Simulation summary

Compound, Case, Method, Remark, Result
glassy As26Se69S5, -, r2SCAN+rVV10, a learned potential made the glass, density 4.21 g/cc
glassy Ge27Sb33Te40, -, r2SCAN+rVV10, a learned potential made the glass, density 5.740 g/cc; elastic modulus (E) 28.505 GPa; mean coordination number ⟨r⟩ 2.973; average distance between bonded atoms 2.765 Å; E_form 0.070 eV atom⁻¹
glassy (ZnO)0.706(In2O3)0.176(WO3)0.118, -, r2SCAN+rVV10, a learned potential made the glass; this method failed its lab check; its conductivities tend to be low, AF thermal conductivity at 300 K 0.717 W/m·K; α(300 K) 0.276 mm²/s
glassy Ge34Te15Se51, -, r2SCAN+rVV10, a learned potential made the glass; this method failed its lab check; its conductivities tend to be low, AF thermal conductivity at 300 K 0.147 W/m·K; α(300 K) 0.114 mm²/s
amorphous Si58Al23Mg19 oxide, -, r2SCAN, a learned potential made the glass, E_form -2.956 eV atom⁻¹
Si₁₇.₉La₇.₅B₆.₈Ge₃.₆O₆₄.₃ glass, -, r2SCAN+rVV10, a learned potential made the glass, ε∞ 2.74; static permittivity εs 7.79
glassy In13Ge37Se50, -, r2SCAN+rVV10, a learned potential made the glass, density 5.113 g/cc; elastic modulus (E) 33.288 GPa; mean coordination number ⟨r⟩ 3.263; average distance between bonded atoms 2.578 Å; E_form -0.232 eV atom⁻¹
amorphous Al40Hf37Si23 oxide, -, r2SCAN+rVV10, a learned potential made the glass, density 5.572 g/cc; elastic modulus (E) 121.253 GPa; mean cation coordination number 5.019; average distance between bonded atoms 1.915 Å; E_form -3.330 eV atom⁻¹
glassy (SiO2)0.824(K2O)0.176, -, r2SCAN+rVV10, a learned potential made the glass; the cells have voids; this method failed its lab check; its conductivities tend to be low, κAF(100 K) 0.350 W/m·K; κAF(150 K) 0.455 W/m·K; κAF(200 K) 0.529 W/m·K; κAF(250 K) 0.583 W/m·K; κAF(400 K) 0.684 W/m·K; κAF(500 K) 0.723 W/m·K
glassy (SiO2)0.67(K2O)0.117(CaO)0.212, -, r2SCAN+rVV10, a learned potential made the glass; the cells have voids, harmonic lattice specific heat CV at 500 K 0.909 J/(g K); harmonic lattice specific heat CV at 600 K 0.956 J/(g K)
glassy (ZrO2)0.895(Al2O3)0.072(La2O3)0.033, -, r2SCAN+rVV10, a learned potential made the glass, density 5.393 g/cc; elastic modulus (E) 140.255 GPa; mean cation coordination number 6.395; average distance between bonded atoms 2.133 Å; E_form -3.635 eV atom⁻¹
amorphous HfO2, interstitial C, HSE06, this method failed its lab check; a learned potential made the glass; often metastable, site-to-site standard deviation of the ε(+1/0) transition level relative to the valence band maximum 0.36 eV; site-to-site standard deviation of the ε(0/-1) transition level relative to the valence band maximum 0.29 eV; site-to-site standard deviation of the ε(+1/-1) transition level relative to the valence band maximum 0.18 eV; site-to-site standard deviation of the ε(-1/-3) transition level relative to the valence band maximum 0.33 eV
glassy (SnO2)0.8(SiO2)0.12(WO3)0.08, -, r2SCAN+rVV10, a learned potential made the glass; this method failed its lab check; its conductivities tend to be low, κAF(600 K) 0.826 W/m·K
glassy Zr72Ti18N10, -, r2SCAN, a learned potential made the glass; some cells are partly ordered, density 6.15 g/cc
amorphous Ga38In34Zn28 oxide, -, r2SCAN+rVV10, a learned potential made the glass, Cahill–Pohl κ_min at 300 K 0.92 W/m·K; Cahill–Pohl κ_min(T → ∞) 1.0 W/m·K; longitudinal sound velocity vl 4.95 km/s; transverse sound velocity vt 2.53 km/s
glassy (TiO2)0.742(Ta2O5)0.258, -, r2SCAN with HSE06's shift, a learned potential made the glass, calculated optical band gap Eg from the Tauc plot 4.174 eV; n at 633 nm 2.262